First-principles data

crystal; space group; system; functional; remark; result
YAlO3; Pnma; Y vacancy; HSE06; -; "(-2/-3) defect level above the top of the valence band 1.50 eV; (-2/-3) defect level below the bottom of the conduction band 5.93 eV"
Sc2AsSe; P63/mmc; (10-10) surface, ending in Se (out of Sc2Se) over 2 Sc (out of Sc2Se) and 2 As; r2SCAN; -; E_surf 0.9 J m⁻²
tetragonal Fe5B2P (001) surface; #140; half a plane of P termination above 2 Fe; r2SCAN; -; E_surf 1.8 J m⁻²
wurtzite GaN; #186; Mn substituting for Ga paired with interstitial Ga; HSE06; "Mn_Ga–Ga_i(+2) has rearranged away from the named sites; Mn_Ga–Ga_i(+1) has rearranged away from the named sites"; "(+2/+1) defect level above the top of the valence band 2.63 eV; (+2/+1) defect level below the bottom of the conduction band 0.56 eV"
chalcopyrite CuAlS2; -; Gd substituting for Cu, under the most favorable growth conditions for the defect; r2SCAN with HSE06 band edges; further charges may be stable; defect formation energy ΔHD,q (q = -4, EF = EV) 16.93 eV
rhombohedral Na3Sn2ClF6; #167; Na monovacancy, Wyckoff position 12c at (0, 0, 0.18); DD-RSH-CAM; -; "(+1/-1) defect level above the top of the valence band 2.95 eV; (+1/-1) defect level below the bottom of the conduction band 2.89 eV"
rhombohedral LaAlO3; R-3c; F on O's site next to Sr on La's site; r2SCAN; -; association energy ((F_O-Sr_La)⁰ formed from F_O⁺¹ + Sr_La⁻¹, energy cost of separating the pair) 0.26 eV
monoclinic Sr2Zn2As3; #12; O substituting for As, 4i site at (0.35, 0, 0.71), under the growth conditions most favorable for the defect; r2SCAN with HSE06 band edges; further charges may be stable; formation energy ΔEf with the Fermi level at the center of the bandgap 2.17 eV
titanite (CaTiSiO5); #15; La substituting for Ca; r2SCAN with HSE06 band edges; further charges may be stable; "(+1/0) defect level above the top of the valence band 3.93 eV; (+1/0) defect level below the bottom of the conduction band 0.75 eV"
monoclinic MnSb2S4; #12; neutral Mn monovacancy, Wyckoff position 2a at (0, 0, 0), Mn-rich limit; r2SCAN+rVV10; -; "formation energy before geometry optimization 3.10 eV; total magnetic moment change ΔM 5 μ_B"
ZnAs2O4; P21/c; interstitial O; HSE06; further charges may be stable; "(0/-2) defect level above the top of the valence band 3.68 eV; (0/-2) defect level below the bottom of the conduction band 1.16 eV"
BaSnGeO5; C2/c; (110) surface, ending in O over Ba, from the bulk band edges; r2SCAN; -; VBM depth below vacuum 7.4 eV
trigonal CaMg5As4 (0001) surface; #164; half a plane of Mg termination above As, from the bulk band edges; HSE06; -; CBM depth below vacuum 2.3 eV
La2BiCuS5; Pnma; (101) surface, ending in half a plane of S over S; r2SCAN; -; "position of filled surface states above the valence band edge 0.71 eV; mean tensile surface stress (τ11 + τ22)/2 -0.1 N/m"
monoclinic BaSb2 (001) surface; #11; Sb termination above Sb; r2SCAN+rVV10; -; E_vac − EF 5.0 eV
diamond cubic Si; -; Au at a substitutional site paired with Cr at an interstitial site; HSE06; -; "association energy ((Au_Si-Cr_i)⁺¹ formed from Au_Si⁰ + Cr_i⁺¹, energy cost of separating the pair) 0.96 eV; association energy ((Au_Si-Cr_i)⁰ formed from Au_Si⁻¹ + Cr_i⁺¹, energy cost of separating the pair) 1.40 eV; association energy ((Au_Si-Cr_i)⁻¹ formed from Au_Si⁻¹ + Cr_i⁰, energy cost of separating the pair) 1.52 eV"